DFT results

Q: What does scalar-relativistic PBE0 give for the Hf + Hg system (two neutral atoms in free space) (pair energy minus the sum of the isolated-atom energies, lowest state found) (remark: not checked against measurements)?
A: The interatomic potential energy U(r) at r = 0.45 Å is 7611.6 eV, the interatomic potential energy U(r) at r = 0.5 Å is 5349.7 eV, the interatomic potential energy U(r) at r = 0.6 Å is 2716.7 eV, the interatomic potential energy U(r) at r = 0.7 Å is 1494.3 eV, the interatomic potential energy U(r) at r = 0.8 Å is 859.8 eV and the interatomic potential energy U(r) at r = 0.9 Å is 511.6 eV.

Task: estimate the scalar-relativistic LDA result for the Re + Ir system (two neutral atoms in free space) (pair energy minus the sum of the isolated-atom energies, lowest state found) (remark: not checked against measurements; lacks spin-orbit coupling, which matters here).
Answer: interatomic potential energy U(r) at r = 1.1 Å 172.6 eV, interatomic potential energy U(r) at r = 1.2 Å 102.5 eV, interatomic potential energy U(r) at r = 1.3 Å 59.35 eV, interatomic potential energy U(r) at r = 1.4 Å 32.63 eV, interatomic potential energy U(r) at r = 1.5 Å 16.24 eV and interatomic potential energy U(r) at r = 1.6 Å 6.269 eV